DFT results

We ran r²SCAN+U on BaVMoO6 (C2) and found that its mean spins with what they induce (V) is 1 μB.
We ran r²SCAN+U on EuMg5As4 (P-3m1) and found that its mean spins with what they induce (Eu) is 6.99 μB.
When Ag2SnV3S6 (P-62m) is calculated with r2SCAN meta-GGA (remark: With all its spins parallel, the crystal lies 4.5 meV per spin above this order in r2SCAN, which is far less than in the model. So its spins don't follow the model, and none of these values can be relied on), the mean spins with what they induce (V) is 0.59 μB.
When PtGaF6 (P-1) is calculated with r2SCAN meta-GGA, the mean spins with what they induce (Pt) is 1 μB.
We ran r2SCAN meta-GGA on V2NiAl (P4/mmm) (remark: With all its spins parallel, the crystal lies 40 meV per spin above this order in r2SCAN, which is far less than in the model. So its spins don't follow the model, and none of these values can be relied on) and found that its mean spins with what they induce (V) is 1.36 μB.
When HfZrCo2Zn (Imm2) is calculated with r2SCAN meta-GGA, the mean spins with what they induce (Co) is 0.52 μB.
When ScTiP (P4/nmm) is calculated with r2SCAN meta-GGA, the mean spins with what they induce (Sc) is 0.26 μB and the mean spins with what they induce (Ti) is 0.17 μB.
When BaCr(AsO4)2 (C2/m) is calculated with r²SCAN+U, the mean spins with what they induce (Cr) is 2 μB.
When NaMnZr2F11 (C2/m) is calculated with r²SCAN+U, the mean spins with what they induce (Mn) is 5 μB.
When CuV2Se2S2 (F-43m) is calculated with r2SCAN meta-GGA, the mean spins with what they induce (V) is 1.54 μB.
When Y2Co3Si (P6_3/mmc) is calculated with r2SCAN meta-GGA, the mean spins with what they induce (Co) is 1.17 μB.
When Ba3Ir2O7 (I4/mmm) is calculated with r2SCAN meta-GGA, the mean spins with what they induce (Ir) is 0.73 μB.